{"formula": "CrSnF7", "sg": "P2/c", "xc": "r2SCAN+U+rVV10", "density [g/cm³]": 4.95}
{"formula": "IrWSe5", "sg": "P2_1", "xc": "r2SCAN+rVV10", "volume [Å³ per atom]": 21.2}
{"formula": "Li6Mn2O5F3", "sg": "C2/m", "xc": "r2SCAN+U", "shear modulus [GPa]": 78, "Young's modulus [GPa]": 188}
{"formula": "SrAgAuGe", "sg": "Imm2", "xc": "r2SCAN", "volume [Å³ per atom]": 22.0}
{"formula": "La2MgNiO5", "sg": "P2_1/m", "xc": "r2SCAN+U", "formation energy [eV per atom]": -3.01}
{"formula": "FePtBe2", "sg": "I4/mmm", "xc": "r2SCAN", "bulk modulus [GPa]": 181}
{"formula": "Ba2GeSiP4", "sg": "P-1", "xc": "r2SCAN", "volume [Å³ per atom]": 26.0}
{"formula": "MgIn2Ga", "sg": "Cmce", "xc": "r2SCAN", "density [g/cm³]": 5.89, "energy above competing phases [meV/atom]": 37, "cohesive energy [eV/atom]": 2.41, "states at Fermi level [per eV per atom]": 0.31}